RPBE predicts that Os on Ag(110) in pseudomorphic registry (remark: the same calculation in r2SCAN+rVV10 missed its lab check on wetting; two layers have merged into one denser, buckled layer; a layer relaxed to another structure in this method) has a layer-resolved formation energy per atom, ML 3, relative to unstrained bulk metal of 0.59 eV.
RPBE predicts that Co on Pt(110) in pseudomorphic registry (remark: the same calculation in r2SCAN+rVV10 missed its lab check on wetting; two layers have merged into one denser, buckled layer; a layer relaxed to another structure in this method) has a layer-resolved formation energy per atom, ML 3, relative to unstrained bulk metal of -0.34 eV.
RPBE predicts that Os on Al(110) in pseudomorphic registry (remark: the same calculation in r2SCAN+rVV10 missed its lab check on wetting; the first layer mixes with or tears the substrate; a form with a torn or sheared substrate is lower) has a layer-resolved formation energy per atom, ML 3, relative to unstrained bulk metal of 0.44 eV and an energy to add 2 monolayers together from the unstrained bulk metal, per cell with one atom in each of 1.20 eV.
RPBE gives a pseudomorphic Au overlayer on clean TiN(100) (remark: the same calculation in r2SCAN+rVV10 missed its lab check on wetting; a layer relaxed to another structure in this method) a layer-resolved formation energy per atom, ML 3, relative to unstrained bulk metal of 0.03 eV.
r2SCAN+rVV10 gives Nb on Pd(100) in pseudomorphic registry (remark: this method missed its lab check on wetting; the program warned about an electronic state; the slab's magnetism may be an artefact) a layer-resolved formation energy per atom, ML 3, relative to unstrained bulk metal of 0.28 eV.
RPBE predicts that Ir on Au(110) in pseudomorphic registry (remark: the same calculation in r2SCAN+rVV10 missed its lab check on wetting; two layers have merged into one denser, buckled layer) has a layer-resolved formation energy per atom, ML 3, relative to unstrained bulk metal of 0.43 eV.
RPBE predicts that pseudomorphic Mo on bare cubic TaN(100) (remark: the same calculation in r2SCAN+rVV10 missed its lab check on wetting; includes a change of the substrate itself; a soft, vacancy-free slab, unlike the real crystal; the slab's layers can slide, which moves energies by 0.2 eV) has a layer-resolved formation energy per atom, ML 3, relative to unstrained bulk metal of 0.20 eV.
GGA-PBEsol gives Ru on Au(110) in pseudomorphic registry (remark: the same calculation in r2SCAN+rVV10 missed its lab check on wetting; two layers have merged into one denser, buckled layer) a layer-resolved formation energy per atom, ML 3, relative to unstrained bulk metal of 0.23 eV.
rev-vdW-DF2 gives pseudomorphic Zr on Ti(0001) (remark: the same calculation in r2SCAN+rVV10 missed its lab check on wetting; the slab's magnetism may be an artefact) a layer-resolved formation energy per atom, ML 3, relative to unstrained bulk metal of 0.13 eV.
RPBE predicts that Mo on Au(110) in pseudomorphic registry (remark: the same calculation in r2SCAN+rVV10 missed its lab check on wetting) has a layer-resolved formation energy per atom, ML 3, relative to unstrained bulk metal of -0.24 eV.
GGA-PBEsol predicts that Co on Ni(111) in pseudomorphic registry (remark: the same calculation in r2SCAN+rVV10 missed its lab check on wetting; the program warned about an electronic state) has a layer-resolved formation energy per atom, ML 3, relative to unstrained bulk metal of 0.05 eV.
r2SCAN+rVV10 gives Ni on Au(111) in pseudomorphic registry (remark: this method missed its lab check on wetting) a layer-resolved formation energy per atom, ML 3, relative to unstrained bulk metal of 0.52 eV.
GGA-PBEsol predicts that Ni on Pd(110) in pseudomorphic registry (remark: the same calculation in r2SCAN+rVV10 missed its lab check on wetting; two layers have merged into one denser, buckled layer) has a layer-resolved formation energy per atom, ML 3, relative to unstrained bulk metal of -0.18 eV.
rev-vdW-DF2 predicts that a pseudomorphic Re overlayer on bare WC(0001)-W (remark: the same calculation in r2SCAN+rVV10 missed its lab check on wetting) has a layer-resolved formation energy per atom, ML 3, relative to unstrained bulk metal of 0.28 eV.
r2SCAN+rVV10 gives Ti on Pd(111) in pseudomorphic registry (remark: this method missed its lab check on wetting; the slab's magnetism may be an artefact) a layer-resolved formation energy per atom, ML 3, relative to unstrained bulk metal of 0.19 eV.
GGA-PBEsol gives pseudomorphic Pt on bare cubic TaN(100) (remark: the same calculation in r2SCAN+rVV10 missed its lab check on wetting; a soft, vacancy-free slab, unlike the real crystal; the slab's layers can slide, which moves energies by 0.2 eV) a layer-resolved formation energy per atom, ML 3, relative to unstrained bulk metal of -0.05 eV.
GGA-PBEsol predicts that Pb on Mo(100) in pseudomorphic registry (remark: the same calculation in r2SCAN+rVV10 missed its lab check on wetting; a layer relaxed to another structure in this method) has a layer-resolved formation energy per atom, ML 3, relative to unstrained bulk metal of 0.22 eV.
GGA-PBEsol predicts that pseudomorphic Rh on Cu(100) (remark: the same calculation in r2SCAN+rVV10 missed its lab check on wetting) has a layer-resolved formation energy per atom, ML 3, relative to unstrained bulk metal of 0.11 eV.
RPBE predicts that Ag on Pd(100) in pseudomorphic registry (remark: the same calculation in r2SCAN+rVV10 missed its lab check on wetting; the slab's magnetism may be an artefact) has a layer-resolved formation energy per atom, ML 3, relative to unstrained bulk metal of 0.03 eV.
GGA-PBEsol gives an epitaxial Ag film lattice-matched in plane to bare cubic TaN(100) (remark: the same calculation in r2SCAN+rVV10 missed its lab check on wetting; a soft, vacancy-free slab, unlike the real crystal; the slab's layers can slide, which moves energies by 0.2 eV) a layer-resolved formation energy per atom, ML 3, relative to unstrained bulk metal of -0.01 eV.
rev-vdW-DF2 gives an epitaxial Os film lattice-matched in plane to bare cubic TaN(100) (remark: the same calculation in r2SCAN+rVV10 missed its lab check on wetting; a layer relaxed to another structure in this method; includes a change of the substrate itself; a form with a torn or sheared substrate is lower; a soft, vacancy-free slab, unlike the real crystal; the slab's layers can slide, which moves energies by 0.2 eV) a layer-resolved formation energy per atom, ML 3, relative to unstrained bulk metal of 0.64 eV.
GGA-PBEsol gives W grown pseudomorphically on monolayer WSe₂ (remark: the same calculation in r2SCAN+rVV10 missed its lab check on wetting) a layer-resolved formation energy per atom, ML 3, relative to unstrained bulk metal of 1.53 eV.
rev-vdW-DF2 gives Ti on Mo(110) in pseudomorphic registry (remark: the same calculation in r2SCAN+rVV10 missed its lab check on wetting; a layer relaxed to another structure in this method) a layer-resolved formation energy per atom, ML 3, relative to unstrained bulk metal of 0.07 eV.
RPBE gives Zn on Al(110) in pseudomorphic registry (remark: the same calculation in r2SCAN+rVV10 missed its lab check on wetting; two layers have merged into one denser, buckled layer) a layer-resolved formation energy per atom, ML 3, relative to unstrained bulk metal of 0.00 eV.